MgSnSb2 (I-42d), wavelength: 850, thickness: 1000, diameter: 20, bias: 1, gap: HSE06, bands: hse06 by HSE06, with r²SCAN's spin-orbit correction → calculated photodiode Eg 0.78 eV
NaSbTeO6 (P321), wavelength: 248, thickness: 2000, diameter: 80, bias: 5, gap: HSE06, bands: semilocal by HSE06, with r²SCAN's spin-orbit correction → calculated photodiode Eg 3.41 eV
thallium gallium aluminum arsenide (TlGaAl2As4) (I-42m), wavelength: 630, thickness: 600, diameter: 10, bias: 0.5, gap: HSE06, bands: semilocal by HSE06, with r²SCAN's spin-orbit correction → calculated photodiode Eg 1.14 eV
LaGaGeO5 (Pbam) by HSE06, with r²SCAN's spin-orbit correction → calculated photodiode Eg 4.53 eV